First-principles data

Al5As3InP3 (No. 1), under uniaxial strain of +3.6% in the [100] direction, other dimensions fixed
functional: SevenNet-0+D3(BJ) (machine-learned potential)
total energy per atom referenced to zero strain: 11.57 meV atom⁻¹
axial stress under uniaxial loading (tensile positive): 4.533 GPa

cubic BiLi3, under uniaxial strain of -2.25% in the [111] direction, other dimensions fixed
functional: PBE+D3(BJ)
total energy per atom referenced to zero strain: 2.955 meV atom⁻¹
axial stress under uniaxial loading (tensile positive): -2.454 GPa

zinc-blende GaN, uniaxial strain ε = +1.5% along [111]
functional: revPBE
total energy per atom referenced to zero strain: 2.682 meV atom⁻¹
axial stress under uniaxial loading (tensile positive): 4.798 GPa

RuCo2NiSi8 (C2/m), -1% biaxial strain in the (010) plane
functional: PBE
total energy per atom referenced to zero strain: 2.128 meV atom⁻¹
average of the two in-plane principal stresses (tension taken as positive): -2.599 GPa

ThPt2Ge2 (P4/nmm), -1% biaxial strain in the (001) plane
functional: PET-OMat-S (machine-learned potential)
total energy per atom referenced to zero strain: 1.391 meV atom⁻¹
average of the two in-plane principal stresses (tension taken as positive): -1.130 GPa

HfS2SeSn2Te3, 2D sheet, -1% equibiaxial in-plane strain
functional: PET-MAD-S 1.6 (machine-learned potential)
total energy per atom referenced to zero strain: 1.859 meV atom⁻¹
average in-plane stress σ2D (+ tensile, − compressive): -0.687 N/m

Cd2HgS3 (No. 119), -2% (001) biaxial strain
functional: Stillinger-Weber (force field)
total energy per atom referenced to zero strain: 6.895 meV atom⁻¹
average of the two in-plane principal stresses (tension taken as positive): -2.263 GPa

tetragonal BaO3Ti (No. 99), +2.4% (110) biaxial strain
functional: PET-OMAD-S (machine-learned potential)
total energy per atom referenced to zero strain: 11.24 meV atom⁻¹
average of the two in-plane principal stresses (tension taken as positive): 5.621 GPa